DFT results

Within r2SCAN+rVV10, barium tritelluride (P-421m) is found to have a density of 6.14 g/cm³, an energy above competing phases of -9 meV/atom and a cohesive energy of 3.49 eV/atom. Within r2SCAN+rVV10, Y6PdTe2 (Pnma) is found to have a density of 5.86 g/cm³, an energy above competing phases of 2 meV/atom, a cohesive energy of 4.88 eV/atom and a states at Fermi level of 0.64 per eV per atom.